Simulation summary

calcium nickel germanide CaNiGe in I41md, No. 109 by r²SCAN -> closest Ni–Ge contact distance 2.31 Å, closest Ca–Ni contact distance 2.97 Å